First-principles data

Calculations on orthorhombic ordered In0.5Al0.5As0.5P0.5 (Pmm2, #25) with DFT-PBEsol yield a G_H of 34.92 GPa, a modulus of elasticity (Hill average) of 89.77 GPa, a VRH Poisson's ratio of 0.285, a theoretical Vickers hardness (H_v, empirical model) of 5.272 GPa and a longitudinal acoustic velocity (polycrystalline average) of 5.213 km/s.
Calculations on hexagonal Ti3Ir3GeSi2 (P-62m, #189) with PET-OMat-S (machine-learned potential) yield a G_H of 80.96 GPa, a modulus of elasticity (Hill average) of 214.0 GPa, an elastic stiffness c11 of 328.6 GPa, an elastic stiffness c12 of 152.4 GPa, an elastic stiffness c13 of 149.0 GPa and an elastic stiffness c33 of 253.7 GPa.
With DFT-PBEsol, we obtain for ScAlN2 (P3m1) a G_H of 62.51 GPa, a modulus of elasticity (Hill average) of 166.3 GPa, an elastic stiffness c11 of 271.4 GPa, an elastic stiffness c12 of 125.8 GPa and an elastic stiffness c13 of 133.2 GPa.
With DFT-PBE, we obtain for willemite-II Si3N4 (I-43d) a G_H of 149.4 GPa, a modulus of elasticity (Hill average) of 374.2 GPa, a total energy with respect to the P63/m structure of 99.50 meV/atom, a VRH Poisson's ratio of 0.253 and a theoretical Vickers hardness (H_v, empirical model) of 22.56 GPa. Measurements on Si3N4 (P63/m) find a Vickers hardness of 16 GPa (ceramic, 298 K, hot-pressed commercial grade, NC 132). Measurements on Si3N4 (phase not stated) find a shear modulus of 121 GPa (ceramic, 298 K, extrapolated to zero porosity), a Young's modulus of 300 GPa (298 K) and a Poisson's ratio of 0.24 (ceramic, hot-pressed).
Calculations on tetragonal HfCr2N3 (I4/mmm, #139) with MACE-MPA-0 (machine-learned potential) yield a G_H of 62.20 GPa, a modulus of elasticity (Hill average) of 167.1 GPa, an elastic stiffness c11 of 358.4 GPa, an elastic stiffness c12 of 193.0 GPa, an elastic stiffness c13 of 134.0 GPa and an elastic stiffness c33 of 158.5 GPa.
Calculations on cubic perovskite BaTiO3 (at 4 GPa, relaxed from Imma) with DFT (LDA) yield a G_H of 137.9 GPa, a modulus of elasticity (Hill average) of 340.9 GPa, an elastic stiffness c11 of 389.6 GPa, an elastic stiffness c12 of 128.6 GPa, an elastic stiffness c44 of 143.0 GPa and an enthalpy difference with respect to the Pm-3m structure of -0.06 meV/atom. In the lab, BaTiO3 (cubic, Pm-3m) at ambient pressure shows a Young's modulus of 120 GPa (ceramic, above Tc), a C11 of 214 GPa, a C12 of 140 GPa and a C44 of 108 GPa (single crystal, paraelectric phase). In the lab, BaTiO3 (tetragonal, P4mm) at ambient pressure shows a shear modulus of 67 GPa (polycrystal, 293 K, isotropic average from single-crystal data).
With MACE-MPA-0 (machine-learned potential), we obtain for orthorhombic Ge2ZrNbO6 (Amm2, #38) a G_H of 24.97 GPa, a modulus of elasticity (Hill average) of 67.89 GPa, a VRH Poisson's ratio of 0.359, a longitudinal acoustic velocity (polycrystalline average) of 4.836 km/s, a transverse sound velocity v_t of the polycrystalline aggregate of 2.266 km/s and a Θ_D (elastic) of 311.3 K.
Calculations on face-centered cubic Ru with GFN1-xTB (tight binding) yield a G_H of 148.6 GPa, a modulus of elasticity (Hill average) of 362.1 GPa, an energy relative to hcp of 30.79 meV/atom, a VRH Poisson's ratio of 0.219, a longitudinal acoustic velocity (polycrystalline average) of 5.877 km/s and a transverse sound velocity v_t of the polycrystalline aggregate of 3.527 km/s. Measurements on Ru (P63/mmc) find a Young's modulus of 414 GPa (annealed) and a longitudinal speed of sound of 6530 m/s, or 6.53 km/s. Measurements on Ru (hcp, P63/mmc) find a shear modulus of 173 GPa, a Poisson's ratio of 0.25 (298 K, annealed) and a transverse speed of sound of 3740 m/s.
Calculations on monoclinic FeCo3B4 (Pm, #6) with PET-OMat-S (machine-learned potential) yield a G_H of 134.6 GPa and a modulus of elasticity (Hill average) of 348.9 GPa.
With PET-OMat-S (machine-learned potential), we obtain for orthorhombic ordered Na0.5Li0.5AuGe (Imm2, #44) a G_H of 20.07 GPa, a modulus of elasticity (Hill average) of 53.40 GPa, a VRH Poisson's ratio of 0.330, a longitudinal acoustic velocity (polycrystalline average) of 3.143 km/s, a transverse sound velocity v_t of the polycrystalline aggregate of 1.582 km/s and a Θ_D (elastic) of 195.7 K.
With DFT-PBEsol, we obtain for hexagonal YGaO3 (P6_3cm, #185) (lattice parameters set to ScGaO3 values) a G_H of 81.62 GPa, a modulus of elasticity (Hill average) of 222.2 GPa, an elastic stiffness c11 of 327.5 GPa, an elastic stiffness c12 of 213.8 GPa, an elastic stiffness c13 of 220.0 GPa and an elastic stiffness c33 of 471.4 GPa.
Calculations on orthorhombic CoPtGeSi (Pmn2_1, #31) with MACE-MPA-0 (machine-learned potential) yield a G_H of 70.07 GPa and a modulus of elasticity (Hill average) of 183.9 GPa.